compound & space group & system & theory & result \\
\hline
TeSe2 & C2 & sheet, 1 layer & r2SCAN+D3(BJ) & VBM depth below vacuum 5.66 eV \\
Fe$_3$Al$_2$(010) surface & Fdd2, no. 43 & 9.2 Å thick layer & r²SCAN & density of states within about 0.2 eV of the Fermi energy 0.575 states/eV per atom; spin polarization near E$_F$ -40.21 %; largest local spin magnetic moment μ$_{spin}$ 2.695 μB \\
MgPtTe & F$\bar{4}$3m, no. 216 & - & HSE06 & density of states within about 0.4 eV of the Fermi energy 0.109 states/eV per atom \\
Ga$_3$Al$_3$P$_5$As & P2, no. 3 & neutral gallium-on-aluminum antisite defect (next to 4 P), relative to the pure elements, supercell of 24 atoms & PBEsol & E$_f$ 0.34 eV \\